Crystal	Space group	Case	Theory	Result
ordered Ta0.5Nb0.5P	No. 25	+0.8% uniaxial strain along [010]	GGA-PBE	lattice parameter a 3.315 Å; lattice parameter b 3.363 Å; lattice parameter c 5.742 Å; mass per unit volume 8.713 g/cm^3; mean NN distance 2.546 Å; minimum distance from Ta to its nearest neighbors 2.545 Å
Na3VAs2Cl2	No. 42	at 1 GPa	PET-OMAD-S+D3(BJ) (machine-learned potential)	average volume per atom 21.2 Å³ per atom
Li3CrF6	P-4n2	-	PBE+U	net spin moment 0.30 Bohr magnetons per atom
GeSi2	C2/m	-	LDA	theoretical E_g^dir 0.375 eV